Within DD-PBE0 on HSE06 geometries, the Ge-vacancy pair (Ge_Al–V_Al) in alpha-Al₂O₃ (charge -1, spin 1/2, about C1 symmetry, nucleus: Al with 6 O at 1.86 to 1.94 Å, 1.89 Å from the atom with the most spin) is found to have a quadrupole coupling constant CQ(²⁷Al) of -3.80 MHz and a local spin population from Voronoi analysis of -0.005 electrons. Within r²SCAN on HSE06 geometries, substitutional As on the N site (As_N) in AlN (charge +1, spin 1/2, about C3v symmetry, nucleus: Al with 4 N at 1.86 to 1.93 Å, 4.77 Å from the atom with the most spin, mean of 3 alike) (remark: the sign means little, as η is near 1) is found to have a quadrupole coupling constant CQ(²⁷Al) of -5.75 MHz.